Crystal  Space group  System  Theory  Remark  Result  experimental value
B1 yttrium antimonide  -  -  MACE-MPA-0 (machine-learned potential)  -  modulus of rigidity (Hill average) 35.41 GPa; E$_{VRH}$ 88.38 GPa; elastic constant C$_{11}$ 138.9 GPa; elastic constant C$_{12}$ 18.10 GPa; elastic constant C$_{44}$ 24.39 GPa  -
simple cubic germanium  Pm-3m, no. 221  -  GFN1-xTB (tight binding)  -  modulus of rigidity (Hill average) 28.68 GPa; E$_{VRH}$ 78.52 GPa; elastic constant C$_{11}$ 150.8 GPa; elastic constant C$_{12}$ 74.27 GPa; elastic constant C$_{44}$ 23.63 GPa  Ge (Fd-3m): shear modulus = 54.5 GPa (isotropic aggregate from single-crystal data); Ge (diamond, Fd-3m): Young's modulus = 137.1 GPa (single crystal, in the (111) plane)
TiSiGeNbO8  I-4m2  -  MACE-MPA-0 (machine-learned potential)  -  modulus of rigidity (Hill average) 73.11 GPa; E$_{VRH}$ 194.5 GPa; elastic constant C$_{11}$ 319.3 GPa; elastic constant C$_{12}$ 87.41 GPa; elastic constant C$_{13}$ 134.6 GPa; elastic constant C$_{33}$ 392.5 GPa  -
tetragonal PdCa$_2$O$_2$Cl$_2$  I4/mmm, no. 139  -  SevenNet-0 (machine-learned potential)  -  modulus of rigidity (Hill average) 16.18 GPa; E$_{VRH}$ 44.84 GPa; elastic constant C$_{11}$ 139.3 GPa; elastic constant C$_{12}$ 69.53 GPa; elastic constant C$_{13}$ 37.84 GPa; elastic constant C$_{33}$ 69.81 GPa  -
monoclinic Ni$_3$PtSiGe$_3$  Pm, no. 6  -  PET-OMat-S (machine-learned potential)  -  modulus of rigidity (Hill average) 51.61 GPa; E$_{VRH}$ 137.9 GPa  -
Al2NP  P3m1  -  MACE-MPA-0 (machine-learned potential)  -  modulus of rigidity (Hill average) 54.37 GPa; E$_{VRH}$ 141.4 GPa; elastic constant C$_{11}$ 175.1 GPa; elastic constant C$_{12}$ 84.06 GPa; elastic constant C$_{13}$ 74.48 GPa; elastic constant C$_{33}$ 255.9 GPa  -
cubic titanium disulfide  -  -  PET-MAD-S 1.6 (machine-learned potential)  -  modulus of rigidity (Hill average) 33.21 GPa; E$_{VRH}$ 82.16 GPa; elastic constant C$_{11}$ 85.20 GPa; elastic constant C$_{12}$ 35.46 GPa; elastic constant C$_{44}$ 40.31 GPa; Poisson's ratio (Hill) 0.237  -
ErNbO4  Cmmm  -  MACE-MPA-0 (machine-learned potential)  -  modulus of rigidity (Hill average) 77.09 GPa; E$_{VRH}$ 200.0 GPa; Poisson's ratio (Hill) 0.297; longitudinal wave speed c$_L$ in a polycrystal 6.333 km s⁻¹; shear sound speed (polycrystalline) 3.402 km s⁻¹; Debye temperature from elastic wave velocities 475.3 K  -
Sn4SSeTe2  P2/m  constrained to the Pb4SSeTe2 lattice  PET-MAD-S 1.6 (machine-learned potential)  -  modulus of rigidity (Hill average) 20.18 GPa; E$_{VRH}$ 50.43 GPa  -
trigonal ordered In$_{0.5}$Ga$_{0.5}$Sb  P3m1, no. 156  -  DFT-PBEsol  doubtful  modulus of rigidity (Hill average) 24.04 GPa; E$_{VRH}$ 61.39 GPa; elastic constant C$_{11}$ 79.54 GPa; elastic constant C$_{12}$ 30.86 GPa; elastic constant C$_{13}$ 23.61 GPa; elastic constant C$_{33}$ 97.54 GPa  -
rhombohedral ordered Al$_{0.5}$Ga$_{0.5}$N  R-3m, no. 166  -  MACE-MPA-0 (machine-learned potential)  -  modulus of rigidity (Hill average) 129.5 GPa; E$_{VRH}$ 325.3 GPa; elastic constant C$_{11}$ 456.1 GPa; elastic constant C$_{12}$ 130.5 GPa; elastic constant C$_{13}$ 82.79 GPa; elastic constant C$_{33}$ 491.2 GPa  -
monoclinic WNbTa$_2$O$_8$  C2/m, no. 12  -  PET-OMat-S (machine-learned potential)  -  modulus of rigidity (Hill average) 76.52 GPa; E$_{VRH}$ 203.4 GPa; Poisson's ratio (Hill) 0.329; longitudinal wave speed c$_L$ in a polycrystal 5.913 km s⁻¹; shear sound speed (polycrystalline) 2.984 km s⁻¹; Debye temperature from elastic wave velocities 431.0 K  -